[r2SCAN] O interstitial near the amorphous HfO₂/amorphous In₂O₃ interface, 0.0 Å into the amorphous HfO2 from interface 1, bonded to 1 Hf + 2 O at charge +2, bonded to 2 Hf + 1 In at charge -2 (remark: one site in one model; a metastable level in HSE06; not converged with the cell's size; the same calculation in HSE06 missed its lab check): Fermi level above the amorphous In₂O₃ VBM at which charge states -1 and -2 have equal formation energy = 0.69 eV